First-principles data

compound & system & method & remark & result \\
\hline
bilayer of a-ZrO₂ on top of a-Al₂O₃ & O atom (bonded to 3 Zr at 2.00 to 2.10 Å; 2.5 Å from the defect's centre; 1.5 Å into the amorphous ZrO2 from the interface) at an O vacancy (charge 0; 1.9 Å into the amorphous ZrO2 from the interface) in a stack & HSE06 ΔSCF & atoms' shifts narrowly missed their lab check; one small model of the interface & O 1s core-electron binding energy shift (ΔCEBE), zeroed at the interior average of the amorphous ZrO₂ film without the defect 0.25 eV \\
amorphous indium gallium zinc oxide with an atomic ratio of In:Ga:Zn = 2:3:1 & O atom (neighbours Ga at 1.81 Å (which has 4 O), Ga at 1.97 Å (6 O), In at 2.16 Å (6 O)), non-defective cell, melt-quench realization 4 & HSE06 ΔSCF on r2SCAN geometries & not checked against measurements; a learned potential made the glass & core-electron binding energy shift ΔCEBE of O 1s from the O mean in the defect-free film -0.50 eV \\
bilayer of a-HfO₂ on top of a-InGaZn₄O₇ & O atom (bonded to 1 H at 0.98 Å, 1 Zn at 1.95 Å and 1 Hf at 2.15 Å; bonded to the added H; 0.2 Å into the amorphous HfO2 from the interface) at an O vacancy with added H (charge +3; 1.0 Å into the amorphous HfO2 from the interface) in a stack & HSE06 ΔSCF & atoms' shifts narrowly missed their lab check; one small model of the interface; includes a wider rearrangement of the stack; atoms move off their sites; the passivant doesn't stay bonded at the defect & O 1s core-electron binding energy shift (ΔCEBE), zeroed at the interior average of the amorphous HfO₂ film without the defect 2.23 eV \\
a-InZnO (In:Zn = 5:1) & O atom (of those within 4 Å) whose 1s level changes most at an O vacancy (charge +2) & r2SCAN ΔSCF & not checked against measurements; a learned potential made the glass; without the cell's charged background, about 0.2 eV higher per unit of positive charge; some sites aren't minima in HSE06; some sites include a lasting rearrangement of the glass & mean O 1s binding energy of the 13 sites bound to 4 In minus that of all O atoms in the defect-free film 0.44 eV \\